compound	symmetry	case	method	remark	γ_surf [J/m2]
(102)-oriented Zn4PS2I surface	I-42m	-	r²SCAN	-	0.46
(001)-oriented SrNb2Se4 surface	P21/m	-	r2SCAN+rVV10	-	0.67
(10-12)-oriented LaY2Ag3F12 surface	P-6	-	r²SCAN	-	0.61
(10-10)-oriented ordered NaBa1.5Ca2.5B3N6 surface	R-3m	-	r²SCAN	-	0.89
(0001)-oriented KHf2SbS6 surface	P-31m	-	r²SCAN	may be polar	0.40
(015)-oriented Ac3Cu4Si4 surface	Immm	-	r²SCAN	-	1.11
(010)-oriented ThSiS4 surface	P21/c	-	GGA-PBEsol	-	0.39
Rh3SnGe2	P6/mmm	(10-10) surface	DFT-LDA	-	1.62
NiCo3Sn6Te6	R-3	(01-12) surface	r²SCAN	-	0.71
(010)-oriented CuP15 surface	P21	-	r²SCAN	-	0.11
(310)-oriented ordered Ge0.875Si0.125 surface	P-43m	-	r²SCAN	-	1.22
ZrGe7O16	C2	(10-3) surface	r²SCAN	perhaps lowered by a distortion	1.12
(101)-oriented Ba2SrFe2TiO8 surface	P4/mmm	-	r2SCAN+U	-	1.06
(012)-oriented YWSbO6 surface	P2/c	-	r²SCAN	-	0.63
(001)-oriented CaMg2Zr3N6 surface	Fddd	-	r²SCAN	-	1.21
(100)-oriented LaPt2Au3 surface	Imm2	-	DFT-LDA	-	1.55
(11-21)-oriented Sc6FePd2 surface	P-62m	-	r²SCAN	-	1.30
(0001)-oriented Ti13Ir8Sn3O4 surface	R-3m	-	r²SCAN	-	1.64
(310)-oriented CaAu8Al4 surface	I4/mmm	-	r²SCAN	-	0.96
(01-11)-oriented CsSc2ThTe2 surface	P-3m1	-	r²SCAN	-	0.03
(110)-oriented Ge3Se4Br4 surface	P-42m	-	r2SCAN+rVV10	-	0.07
HfZr2Si	P42/n	(111) surface	r²SCAN	-	2.04
L12 YPd3	Pm-3m	(111) surface	r²SCAN	-	1.49
(10-1)-oriented Ac2MgHfTe6 surface	P21/c	-	r2SCAN+rVV10	-	0.55
(331)-oriented Ti3Ir2AlO surface	Fd-3m	-	GGA-PBEsol	-	2.40
(11-20)-oriented ordered Cs0.25K0.75 surface	P63/mmc	-	r²SCAN	-	0.09
U2B2O8(SeO3)	P-1	(100) surface	r2SCAN+D4	-	0.14
magnesium bismuthate (Bi2MgO6)	P-31m	(11-21) surface	r²SCAN	-	0.61
(0001)-oriented CsB2C4N surface	P3	-	r2SCAN+rVV10	-	0.15
(310)-oriented Mg2Ir5ZnB2 surface	P4/mbm	-	r²SCAN	-	2.17
(001)-oriented Sr2Si3O8 surface	P21/c	-	r²SCAN	-	0.72
(0001)-oriented AlW3N6 surface	P63/mcm	-	r²SCAN	-	1.28